Computed values

Compound & Space group & Method & Long-wavelength birefringence in the independent-particle approximation & Independent-particle refractive index in the long-wavelength limit & expt. \\
\hline
tin(II) oxalate & C2/c & r2SCAN+rVV10 with independent particles and HSE06's gap, at long wavelengths & 0.134 & 1.86 & - \\
AgNa₂Sb & Cmcm & r2SCAN+rVV10 with independent particles and r2SCAN+rVV10's gap, at long wavelengths & 0.817 & 3.37 & - \\
SnTi₂BaO₆ & R3m & r2SCAN with independent particles and HSE06's gap, at long wavelengths & 0.170 & 2.38 & - \\
SiP2OF2 & P1 & r2SCAN+rVV10 with independent particles and HSE06's gap, at long wavelengths & 0.528 & 2.32 & - \\
HgBaTeSe & Cmc2₁ & r2SCAN with independent particles and vdW-DF-cx's gap, at long wavelengths & 0.297 & 3.15 & - \\
CuK₅As₂ & P6₃/mmc & r2SCAN+rVV10 with independent particles and HSE06's gap, at long wavelengths & 0.481 & 2.41 & - \\
HgRaTeS & Cmc2₁ & r2SCAN with independent particles and vdW-DF-cx's gap, at long wavelengths & 0.315 & 3.02 & - \\
In₂HgS₂ & P-3m1 & r2SCAN+rVV10 with independent particles and HSE06's gap, at long wavelengths & 0.197 & 2.74 & - \\
Zn₂Na₂Rb₄O₅ & C2/m & r2SCAN+rVV10 with independent particles and HSE06's gap, at long wavelengths & 0.071 & 1.75 & - \\
Sn₁₇In₂ & P1 & r2SCAN+rVV10 with independent particles and HSE06's gap, at long wavelengths & 0.518 & 4.39 & - \\
SrK₆O₄ & P-43m & r2SCAN with independent particles and HSE06's gap, at long wavelengths & 0.000 & 1.66 & - \\
beta-antimony trioxide & - & r2SCAN with independent particles and HSE06's gap, at long wavelengths & 0.154 & 2.16 & size of the birefringence 0.17 (valentinite, single crystal), refractive index 2.35 (orthorhombic, at 589 nm) \\
I3Cl & Pmmn & r2SCAN+rVV10 with independent particles and HSE06's gap, at long wavelengths & 1.389 & 2.61 & - \\
SnNaI₃ & R3c & r2SCAN+rVV10 with independent particles and HSE06's gap, at long wavelengths & 0.029 & 2.41 & - \\
ZrIn₂Br₆ & I4/m & r2SCAN+rVV10 with independent particles and HSE06's gap, at long wavelengths & 0.016 & 2.24 & - \\
demicheleite-(Cl) (bismuth sulfochloride) & Pnma & r2SCAN+rVV10 with independent particles and r2SCAN+rVV10's gap, at long wavelengths & 0.237 & 2.77 & - \\